Computed values

With r²SCAN, we obtain for Re on the Te site (Re_Te) in α-tellurium(IV) oxide (remark: this charge state isn't settled) a shortest Re–O bond length, q = 0 of 1.89 Å, a Re dopant offset from the lattice site at q = 0 of 0.20 Å, a shortest Re–O bond length, q = -1 of 1.74 Å, a Re dopant offset from the lattice site at q = -1 of 0.47 Å, a shortest Re–O bond length, q = -2 of 1.74 Å and a Re dopant offset from the lattice site at q = -2 of 0.43 Å.
With DD-PBE0 on HSE06 geometries, we obtain for the Zn–Cr complex (Zn_Si–Cr_i) in diamond cubic elemental silicon [Fd-3m] (charge -1, spin 5/2, about C3v symmetry, nucleus: Cr with 1 Zn at 2.48 Å and 9 Si at 2.51 to 2.78 Å, part of the defect and with the most spin) a net unpaired spin inside the atomic Voronoi polyhedron of 3.599 electrons.
With PBEsol, we obtain for Y diffusion along the Σ5(210)[001] STGB in fcc Rh (remark: the same calculation in r2SCAN missed its lab check) an energy change on segregation from the lowest-energy site in bulk Rh (negative if energetically favourable) of -2.07 eV.
With HSE06 on r2SCAN+rVV10 geometries, we obtain for a free-standing (112) film of 8 cation layers cut from tetragonal (P42/nmc) Hf0.5Zr0.5O2 (indexed on a 3.6 × 3.6 × 5.2 Å cell, Hf and Zr in alternate planes, with 1 × (O replaced by NH) on each face per 37 Å² cell) (remark: not checked against measurements; it may have no barrier to the lower form; sensitive to the arrangement of H; only metastable) a magnitude of the vacuum-level step across the film of 0.00 eV.